First-principles data

- Cd6SSe4Te [Cm], neutral S-on-Se antisite (site 1 of 4), 36-atom cell, from the pure elements: SevenNet-0 (machine-learned potential) defect formation energy 0.0 eV
- BiCuYb(10-10) surface [P63mc], thickness t = 15.9 Å: PBEsol density of states within about 0.2 eV of the Fermi level 2.861 states/eV per atom
- AlIn4N3P2 [R3m]: r²SCAN volume 18 Å³ per atom
- kesterite CZTSe, Cd(Sn), 1 out of 4: r²SCAN lattice constant a 5.677 Å, lattice constant c 11.43 Å, mean distance from the doped site to its 4 nearest neighbours 2.620 Å, change in volume per atom -0.320 %
- Mg4Ag5Bi [P4/mmm], Pb substituting for Bi, 1 in 4: r²SCAN (remark: doubtful: the k-mesh, or the interpolation on it, may be too coarse) lattice constant c 16.96 Å, mean distance from the doped site to its 14 nearest neighbours 3.320 Å
- BiSnCsI5Br [Cc]: PET-OMAD-S+D3(BJ) (machine-learned potential) elastic Debye temperature 95.29 K
- PbCuHo [P63mc]: TM net moment 1.2 μB per atom
- Sn2In4Ag2Au3Cu [Fmm2]: PET-OMAD-S (machine-learned potential) volume 22 Å³ per atom
- PdLaGeP(100) surface [P4/nmm], thickness t = 12.5 Å: r2SCAN+SOC work function 3.8 eV
- Sr3Li4Si2N6 [C2/m], neutral v(Sr) (16-fold site), supercell size: 45 atoms: PBEsol (remark: doubtful: the moment doesn't fit the electron count, so bands are partly filled on this k-mesh) net spin moment of the cell 0.969 μB, largest spin moment on one atom 0.078 μB
- Sb3Se4 [R-3m], S(Se) (3-fold site), 1 out of 16: LDA (remark: doubtful: it includes the strain energy of another functional's geometry) substitution energy -0.1 eV
- La6C2BiSb [Fm-3m]: PBEsol density of states within about 0.4 eV of the Fermi level 0.736 states/eV per atom, shear modulus (Hill average) 40.38 GPa, Young's modulus (Hill average) 101.0 GPa, highest zone-centre vibration of the computed cell 343.6 cm⁻¹, energy of mixing from La3CSb and La3CBi in the Pm-3m structure 0.817 meV/atom, Poisson's ratio (Hill average) 0.251
- CmCdO2 [P4/mmm]: HSE06 volume 15 Å³ per atom
- SrRuTeO6 [P312], F substituting for O, 1 in 18: r²SCAN net spin moment of the cell 5 μB, largest spin moment on one atom 1.147 μB
- Sc3LuC2F4 [Cm]: HSE06 bulk modulus 53 GPa
- PdNi2PtLa4 [Pmm2]: optB88-vdW (remark: doubtful: it includes the strain energy of another functional's geometry) energy of formation -0.7 eV per atom
- Nb3GaC2 [P63/mmc], Zn substituting for Ga, 1 in 8: r²SCAN substitution energy 0.6 eV
- MnBSi [P21/m]: r²SCAN volume 10 Å³ per atom
- W2Ti2CN [I-4m2]: r2SCAN+SOC density of states within about 0.2 eV of the Fermi level 0.679 states/eV per atom
- In2AlPt2 [Cm]: PBEsol density of states within about 0.4 eV of the Fermi level 0.228 states/eV per atom, energy of mixing from Pt2In3 and Pt2Al3 in the P-3m1 structure 76.82 meV/atom
- Sn4InSr [Immm]: PBEsol volume 28 Å³ per atom
- SrGe2IBr5 [Cm]: rev-vdW-DF2 calculated band gap 2.4 eV
- Bi3Te2Se2 [C2/m]: PBEsol density of states within about 0.2 eV of the Fermi level 0.374 states/eV per atom
- Al5Ag3 [P-4m2], Cd(Ag) (next to 4 Ag and 8 Al), 1 out of 12: HSE06 substitution energy 0.4 eV